Interstitial Li at the coherent twin boundary on (111) in GaP (space group F-43m) (a rotation twin, charge +1, relative to its lowest site in the bulk on the polar fault's lower-energy side) was studied in r²SCAN (VASP) (remark: not checked against measurements; a relaxation didn't converge; uncertain by about 0.005 eV from the potential step across the fault), where its site energy (0.0 Å from the fault's middle, beside 3 P and 3 Ga) equals 0.035 eV, its site energy (0.1 Å from the fault's middle towards the cation face, beside 3 P and 3 Ga) equals 0.007 eV, its site energy (2.8 Å from the fault's middle towards the cation face, beside 4 Ga and 6 P) equals 0.221 eV, its site energy (2.8 Å from the fault's middle towards the anion face, beside 4 P) equals -0.012 eV, its site energy (3.5 Å from the fault's middle towards the anion face, beside 4 Ga and 6 P) equals 0.223 eV and its site energy (3.6 Å from the fault's middle towards the cation face, beside 4 P) equals -0.006 eV.